Simulation summary

ordered Zr0.5Ti0.5Cu (Amm2, no. 38), -0.8% (100) biaxial strain by EAM (force field) (remark: doubtful: it relaxed to a cell whose proportions differ from the given one's by over 8%) -> energy relative to the unstrained cell 1.144 meV/atom, mean in-plane stress, positive in tension -1.548 GPa
ordered ZnSe0.5Te0.5 (P3m1, no. 156), +3% uniaxial deformation along [0001], cell otherwise fixed by Stillinger-Weber (force field) -> energy relative to the unstrained cell 8.304 meV/atom, uniaxial stress, positive in tension 3.413 GPa
ScAlO3 (R3c, no. 161), +1.6% (0001) biaxial strain by DFT-LDA -> energy relative to the unstrained cell 7.280 meV/atom, mean in-plane stress, positive in tension 7.740 GPa
WSSe, free-standing 2D crystal, +1% equibiaxial in-plane strain by GFN1-xTB (tight binding) -> energy relative to the unstrained cell 2.453 meV/atom, mean in-plane stress, positive in tension 1.261 N/m